| Compound | Space group | System | Method | Strain energy [meV atom⁻¹] | Average in-plane stress (tensile positive) [GPa] |
|---|---|---|---|---|---|
| rhombohedral S1 Sb2 Te2 | R3m | under biaxial strain of +1% in the (0001) plane | DFT (LDA) | 1.480 | 0.831 |
| ZrHfO4 | P-4m2 | +1% biaxial strain in the (001) plane | PET-MAD-S 1.6 (machine-learned potential) | 4.044 | 5.701 |